Simulation summary

[PBEsol+D3(BJ)] ordered Ga0.5Al0.5As0.25P0.75 [Fmm2], under uniaxial strain of -1% in the [010] direction: harmonic mean of the directional hole effective masses = 0.239 m0
[PBE+D3(BJ)] Ge2N4Si [Pm], +2% (001) biaxial strain: harmonic mean of the directional hole effective masses = 1.364 m0
[LDA] scandium aluminate [C2/m] (remark: doubtful): harmonic mean of the directional hole effective masses = 2.123 m0
[r²SCAN] La2Na2O10Si3 [I4/mmm], -2.4% biaxial strain in (001), no Poisson relaxation: harmonic mean of the directional hole effective masses = 1.241 m0, energy relative to the unstrained structure = 19.08 meV per atom, average in-plane normal stress (+ tensile, − compressive) = -12.67 GPa
[LAK] ordered Ca0.5Sr0.5SnO3 [P4/mmm] (remark: doubtful): harmonic mean of the directional hole effective masses = 1.070 m0
[r²SCAN] NbO6Pb2Sc [Amm2], -1.5% biaxial strain in (001), no Poisson relaxation: harmonic mean of the directional hole effective masses = 0.581 m0, energy relative to the unstrained structure = 6.830 meV per atom, average in-plane normal stress (+ tensile, − compressive) = -4.926 GPa
[PBEsol] K2NbO6Sb [Fm-3m] (remark: doubtful): harmonic mean of the directional hole effective masses = 1.335 m0
[r²SCAN] AlAs3In2 [C222]: harmonic mean of the directional hole effective masses = 0.142 m0
[PBE] AlBN2 [Cm], +0.5% (001) biaxial strain (remark: doubtful): harmonic mean of the directional hole effective masses = 0.966 m0
[LDA] H4SnN2F2 [C2/m] (remark: doubtful): harmonic mean of the directional hole effective masses = 0.964 m0
[r²SCAN] CO2 [P6222], at 6 GPa (remark: doubtful): harmonic mean of the directional hole effective masses = 1.646 m0
[LDA] Cd2MnSeTe2 [Imm2], -3% biaxial strain in the (001) plane (remark: doubtful: the gap is so narrow that the bands may be inverted): harmonic mean of the directional hole effective masses = 0.084 m0